C18H13Br [P-1] / r²SCAN+rVV10 / bulk modulus: 11 GPa
Co2IrSc4 [R-3m] / r²SCAN / magnetic moment: 0.00 μB per atom
BaLaAuSeS2 [Cmcm] / r²SCAN+rVV10 / field gradient Vzz (Ba): 3.03 ×10²¹ V/m² / field gradient's asymmetry (Ba): 0.94 / quadrupole coupling size (Ba): 17.3 MHz / highest NQR line (Ba): 9.86 MHz / field gradient Vzz (La): 3.92 ×10²¹ V/m² / field gradient's asymmetry (La): 0.59
Ca2K3S6U [C2/m] / r²SCAN+rVV10 shifted to the HSE06 gap / refractive index at 589 nm (perpendicular to the ab plane): 2.08 / refractive index at 589 nm (along b): 2.17 / refractive index at 589 nm (along a): 2.17
Cu3In2Pt3 [Pmmm] / r²SCAN / reflectance (450 nm): 52 % / reflectance (550 nm): 59 % / reflectance (633 nm): 63 % / reflectance (650 nm): 64 %
SZr2 [Pnnm] / r²SCAN (remark: metallic, and in good metals electrons carry most of the heat) / electronic thermal conductivity by Wiedemann Franz at 300 K (PBEsol): 6.1 W/(m K) / bulk over shear modulus: 1.94 / longitudinal sound speed: 6.01 km/s / transverse sound speed: 3.32 km/s / mean sound speed: 3.70 km/s / Debye temperature: 415 K / minimum lattice thermal conductivity: 1.0 W/(m K)
BaMg2O7Ti2 [Imm2] / HSE / theoretical band gap: 3.84 eV
N2O5Zr4 [P1] / r²SCAN / mean Bader charge (Zr): 2.58 e / mean Bader charge (O): -1.37 e / mean Bader charge (N): -1.75 e
SrRuF6 [P-1] / r²SCAN / electron mass (at 11° from the normal to the ab plane): 21 m_e / electron mass (at 7° from b): 33 m_e
Ag2O5SiTi [P4/nmm] / HSE / theoretical least direct gap: 3.04 eV / theoretical band gap with spin-orbit coupling: 3.03 eV
NaTe2V [C2/m] / r²SCAN+rVV10 / sizes of spin moments (with spin-orbit coupling, V): 2.14 μB / net spin moment (with spin-orbit coupling): 2.11 μB per formula unit
Bi2Ca2Ra2S [I4/mmm] / r²SCAN+rVV10 / theoretical least direct gap with spin-orbit coupling: 0.26 eV
FeGa2Rh4Sc [P4/mmm] / r²SCAN / mean Bader basin volume (Sc): 9.2 Å³ / mean Bader basin volume (Fe): 10.2 Å³ / mean Bader basin volume (Rh): 17.3 Å³ / mean Bader basin volume (Ga): 12.0 Å³
Ga3Pt [Cmcm] / r²SCAN / absorption of a small sphere in water (400 to 700 nm): 9.7 μm²/μm³ / absorption of a small sphere in water (700 to 1350 nm): 3.7 μm²/μm³
C4Ti8Zn [C2/m] / r²SCAN / states at the Fermi level: 0.57 per eV per atom
Ba6FNPb2 [Fm-3m] / HSE / theoretical band gap: 0.00 eV